Computed values

Q: What does r2SCAN give for Ca<sub>4</sub>HgPb<sub>2</sub> (space group R-3m, No. 166)?
A: The bulk modulus K is 35 GPa.

Task: estimate the r2SCAN result for VSn2O6 (space group P42/mnm) (remark: not the ground state).
Answer: atomic volume 11 Å³ per atom